Calculated properties

1. Au2AgIn in I-4m2: PET-OMAD-S (machine-learned potential) shear modulus (Hill average) 20.86 GPa, Young's modulus (Hill average) 58.95 GPa, elastic constant C11 137.8 GPa, elastic constant C12 102.9 GPa, elastic constant C13 99.27 GPa, elastic constant C33 140.6 GPa
2. TaNi$_2$Te$_3$, Co dopant on a Ni site (Co$_\text{Ni}$) (9-fold site) in a sheet, sublattice concentration 1/12: r2SCAN (remark: doubtful: the result may have an error that comes from the set-up or the analysis) work function 4.66 eV
3. trigonal In$_2$GaSb$_3$ in P3m1, Hg dopant on a Ga site (Hg$_\text{Ga}$) (site 1 of 2), sublattice concentration 1/8: PET-MAD-S 1.6+D3(BJ) (machine-learned potential) substitution energy 0.69 eV
4. tetragonal Hf$_2$FePdSb$_2$ in I$\bar{4}$2d: PET-OMat-S (machine-learned potential) bulk modulus 135 GPa